{"formula": "Ir3SrSi2", "sg": "P6/mmm", "xc": "r²SCAN", "average volume per atom [Å³/atom]": 16.8}
{"formula": "W2LuCsO8", "sg": "P2/c", "xc": "HSE06", "computed smallest valence-to-conduction band separation at the same k-point [eV]": 4.95, "computed fundamental gap including spin–orbit effects [eV]": 4.91, "computed smallest same-k valence-to-conduction gap with SOC [eV]": 4.91}
{"formula": "Ag6PtF12", "sg": "R-3", "xc": "r²SCAN", "bulk modulus B0 [GPa]": 63}
{"formula": "C9H8BrN3O", "sg": "P-1", "xc": "r2SCAN+rVV10 shifted to the HSE06 gap", "static refractive index n(0)": 1.83, "high-frequency dielectric constant": 3.36, "index of refraction at 589 nm": 1.89, "long-wavelength Δn": 0.593, "birefringence (λ = 589 nm)": 0.677, "Abbe number Vd": 19}
{"formula": "CaAu6Sn", "sg": "P-1", "xc": "r²SCAN", "real relative permittivity (n² − k²) at 633 nm": -16, "imaginary permittivity ε″ at 633 nm": 15}
{"formula": "GaAl2Te3", "sg": "C2/m", "xc": "r2SCAN+rVV10", "pressure coefficient of the band gap dE_g/dP [meV/GPa]": -177, "computed volumetric deformation potential of the energy gap [eV]": 3.29, "computed volume deformation potential of the minimum direct band gap [eV]": 2.32, "incompressibility K [GPa]": 18.6}
{"formula": "SnSc2Se4", "sg": "Cmcm", "xc": "r²SCAN", "closest Sc–Se contact distance [Å]": 2.66, "closest Sn–Se contact distance [Å]": 2.78}
{"formula": "HfCa2Se4", "sg": "Pbam", "xc": "r2SCAN+rVV10", "modulus of rigidity [GPa]": 28.2, "elastic modulus (E) [GPa]": 72.4, "ν": 0.28, "theoretical density [g cm⁻³]": 5.35, "incompressibility K [GPa]": 55.2, "AU": 0.50}
{"formula": "PuCaLiO5", "sg": "C2/c", "xc": "r2SCAN+U", "EFG tensor eigenvalue Vzz for Li [×10²¹ V/m²]": 0.096, "EFG asymmetry parameter η at the Li site": 0.67, "modulus of the lithium nuclear quadrupole coupling e²Qq/h [MHz]": 0.093, "highest ν_NQR(Li) [MHz]": 0.050, "EFG tensor eigenvalue Vzz for Ca [×10²¹ V/m²]": 6.61, "EFG asymmetry parameter η at the Ca site": 0.32}
{"formula": "InHfAu2", "sg": "P4/mmm", "xc": "r²SCAN", "occupation n_5d per Au atom": 9.6, "occupied Au 5d band center relative to the Fermi level [eV]": -5.30, "occupation n_5d per Hf atom": 3.1, "occupied Hf 5d band center relative to the Fermi level [eV]": -2.89, "occupation n_5s per In atom": 1.2, "occupied In 5s band center relative to the Fermi level [eV]": -5.91}
{"formula": "AuAgHf4", "sg": "P4/mmm", "xc": "r²SCAN", "L*": 76, "CIE a*": 0.00, "yellowness (b*)": -1, "CIELAB chroma": 1}
{"formula": "ZnNa3K3F8", "sg": "R-3m", "xc": "r2SCAN + SOC", "valence-band spin splitting [meV]": 0.00, "linear spin-splitting coefficient for holes [eV Å]": 0.00, "spin-splitting energy ΔE (CB) [meV]": 0.00, "conduction-band spin-splitting constant α [eV Å]": 0.00}
{"formula": "C14H12CdN4OS2", "sg": "C2/c", "xc": "r2SCAN+rVV10", "average QTAIM charge of Cd [e]": 1.25, "average QTAIM charge of C [e]": 0.19, "average QTAIM charge of O [e]": -1.19, "average QTAIM charge of N [e]": -1.30, "average QTAIM charge of H [e]": 0.19, "average QTAIM charge of S [e]": 0.11}
{"formula": "GaInBaF6", "sg": "P3m1", "xc": "r²SCAN", "electron effective mass [m_e]": 0.79}
{"formula": "PdO2", "sg": "R-3m", "xc": "r2SCAN+rVV10", "electron DOS effective mass [m_e]": 3.9, "conduction-band effective DOS at room temperature [cm⁻³]": 2e+20, "E_CB2 − E_CB1 [eV]": 1.05, "effective mass of holes [m_e]": 3.8, "hole DOS mass mdh [m_e]": 8.4, "valence-band effective DOS at room temperature [cm⁻³]": 6.1e+20}
{"formula": "NbUBaO6", "sg": "P-31c", "xc": "r2SCAN+U", "electron effective mass in the ab plane [m_e]": 5.3}